Simulation summary

Formula  Space group  Case  Method  Remark  Result  expt.
MAX-phase CGaNb2  -  -  r²SCAN  -  average DOS within approximately ±0.2 eV of the Fermi level 0.416 states/eV per atom  -
D022 vanadium trialuminide  -  at 6 GPa  r²SCAN  doubtful  average DOS within approximately ±0.2 eV of the Fermi level 0.149 states/eV per atom  -
TaHf2C3  P-3m1  on the lattice of TaNb2C3  AM05  -  average DOS within approximately ±0.2 eV of the Fermi level 0.223 states/eV per atom  -
hcp Hf  P63/mmc  at 4.5 GPa  PBEsol  -  average DOS within approximately ±0.2 eV of the Fermi level 0.780 states/eV per atom; average electron speed at the Fermi level 3.516 10⁵ m/s; Hill shear modulus 57.84 GPa; Young's modulus E in the Hill approximation 151.1 GPa; elastic stiffness coefficient c11 209.7 GPa; elastic stiffness coefficient c12 88.39 GPa  Hf (P63/mmc) at ambient pressure: C12 77.2 GPa (single crystal, 298 K); Hf (hcp, P63/mmc) at ambient pressure: shear modulus 56 GPa (polycrystal, 298 K), Young's modulus 141 GPa; Hf (hexagonal, P63/mmc) at ambient pressure: C11 188.1 GPa (single crystal, 298 K)
scandium monoarsenide  Fm-3m  on the lattice of ScP  PBE  -  average DOS within approximately ±0.2 eV of the Fermi level 0.135 states/eV per atom; direction-averaged Drude plasma frequency 3.355 eV; mean ρ0 × λ over crystal directions 33.97 10⁻¹⁶ Ω m²  -
L11 CuNi  -  -  PBEsol  doubtful  average DOS within approximately ±0.2 eV of the Fermi level 0.865 states/eV per atom; spin polarisation near the Fermi level -17.96 %  -
Ta-W-Nb compound TaWNb2  Fm-3m  -  LDA  -  average DOS within approximately ±0.2 eV of the Fermi level 1.020 states/eV per atom; average electron speed at the Fermi level 6.312 10⁵ m/s  -
LuRh2 Laves phase  -  -  PBEsol  -  average DOS within approximately ±0.2 eV of the Fermi level 0.576 states/eV per atom; Hill shear modulus 80.19 GPa; Young's modulus E in the Hill approximation 210.1 GPa; elastic stiffness coefficient c11 262.0 GPa; elastic stiffness coefficient c12 145.4 GPa; elastic stiffness coefficient c44 99.30 GPa  -
zirconium iridium silicide ZrIrSi3  I4mm  -  PW91  -  average DOS within approximately ±0.2 eV of the Fermi level 0.394 states/eV per atom  -
NaCl-type hafnium(IV) carbide  -  at 16 GPa  PBE+SOC  -  average DOS within approximately ±0.2 eV of the Fermi level 0.129 states/eV per atom  -
fluorite-type cobalt disilicide  -  -  r²SCAN  -  average DOS within approximately ±0.2 eV of the Fermi level 0.322 states/eV per atom; average electron speed at the Fermi level 7.851 10⁵ m/s; direction-averaged Drude plasma frequency 6.546 eV; mean ρ0 × λ over crystal directions 9.335 10⁻¹⁶ Ω m²  plasma energy 5.8 eV (optical)
B2 RuTi  Pm-3m  -  PBEsol  -  average DOS within approximately ±0.2 eV of the Fermi level 0.253 states/eV per atom; average electron speed at the Fermi level 7.468 10⁵ m/s; direction-averaged Drude plasma frequency 4.969 eV; mean ρ0 × λ over crystal directions 14.53 10⁻¹⁶ Ω m²  -
hcp osmium  -  -  PBE  -  average DOS within approximately ±0.2 eV of the Fermi level 0.606 states/eV per atom; average electron speed at the Fermi level 7.770 10⁵ m/s  -
zirconium hafnium carbide Zr2HfC3  P-3m1  -  PBEsol+SOC  -  average DOS within approximately ±0.2 eV of the Fermi level 0.141 states/eV per atom  -
AlCNbO  P3m1  -  AM05  -  average DOS within approximately ±0.2 eV of the Fermi level 0.205 states/eV per atom; average electron speed at the Fermi level 3.763 10⁵ m/s  -
silver subfluoride (Ag2F)  P-3m1  +2% uniaxial strain along [1-100]  PBE+D3(BJ)  -  average DOS within approximately ±0.2 eV of the Fermi level 0.122 states/eV per atom  -